Calculated properties

1. TiVW₆ (space group P4/mmm, tetragonal): r2SCAN meta-GGA L* value 79, CIE a* 1, b* 2, chroma in the CIE L*a*b* colour space 3
2. RbBaHgBi (space group F-43m): r²SCAN+rVV10 mean atomic volume 37.9 Å^3/atom